DFT results

* B1 gallium nitride: LDA calculated lowest direct bandgap 3.098 eV; vs experiment: GaN (wurtzite, P63mc): band gap 3.4 eV (at Γ)
* monoclinic MnCrB$_8$ [No. 12], under biaxial strain of +0.5% in the (001) plane: PBEsol cell volume per atom 7.3 Å³/atom
* monoclinic ordered PtGe$_{0.25}$Si$_{0.75}$ [No. 6], -2.4% [100] uniaxial strain: PET-OMat-S (machine-learned potential) E(ε) − E(0) 3.023 meV per atom, axial stress under uniaxial loading (tensile positive) -2.567 GPa
* triclinic Fe$_2$BaN$_2$O$_8$ [No. 1]: PBE+U enthalpy of formation -1.24 eV per atom